Q: What does RPBE give for HfWO<sub>4</sub> [P4/mmm] ((110) in-plane biaxial strain of +1%)?
A: The D(E) averaged from about 0.2 eV below to about 0.2 eV above E<sub>F</sub> is 0.848 states/eV per atom, the strain-induced change in total energy is 3.110 meV/atom and the average of the two in-plane principal stresses (tension taken as positive) is 5.272 GPa.

Q: What does LDA give for Ni<sub>3</sub>CuAl<sub>4</sub> [P4/mmm]?
A: The D(E) averaged from about 0.2 eV below to about 0.2 eV above E<sub>F</sub> is 0.301 states/eV per atom.

Task: estimate the revPBE result for Sc<sub>6</sub>NiTe<sub>2</sub> [P-62m].
Answer: D(E) averaged from about 0.2 eV below to about 0.2 eV above E<sub>F</sub> 1.253 states/eV per atom

Q: What does PBEsol give for Hf2P [P-62m] (+1.5% biaxial strain in the (0001) plane)?
A: The D(E) averaged from about 0.2 eV below to about 0.2 eV above E<sub>F</sub> is 0.817 states/eV per atom, the strain-induced change in total energy is 6.968 meV/atom and the average of the two in-plane principal stresses (tension taken as positive) is 3.509 GPa.